r²SCAN+rVV10 predicts that TaNbCo6 (Fm-3m) (+3% biaxial strain in the (110) plane, other dimensions held) has a density of electronic states g(E) within roughly 0.2 eV on either side of the Fermi level of 0.772 states/eV per atom, a ΔE vs. the undeformed cell of 39.56 meV/atom and an avg. in-plane stress (+ = tension) of 16.85 GPa. r2SCAN predicts that GeTa2 (I4/mcm) has a ΔEf of -0.3 eV/atom. HLE17 predicts that I6MnZn2 (P-31m) has a magnetization M of 0.6 Bohr magnetons per atom. rev-vdW-DF2 gives 1T-HfSe2 (external pressure of 3 GPa) a lowest zone-centre optic mode frequency (negative when imaginary) of 101.7 cm^-1.